Formula; Space group; Functional; Result
Ti2GeO6; Pnnm; r2SCAN; "electron polaron level depth (E_CBM − ε_pol) 0.74 eV; self-trapping energy EST for electrons 0.12 eV"
TbMo2SbO9; C2/c; r2SCAN; "electron polaron level depth (E_CBM − ε_pol) 1.76 eV; self-trapping energy EST for electrons 0.72 eV"
Sn2Ge2O7; P-1; r2SCAN; "electron polaron level depth (E_CBM − ε_pol) 1.62 eV; self-trapping energy EST for electrons 0.36 eV; E_CBM − E_level for an electron self-trapped on tin 1.62 eV"
BiSc3(BO3)4; R-3; r2SCAN; "electron polaron level depth (E_CBM − ε_pol) 1.61 eV; self-trapping energy EST for electrons 0.57 eV; electron self-trapping energy at a metal or metalloid site 0.57 eV"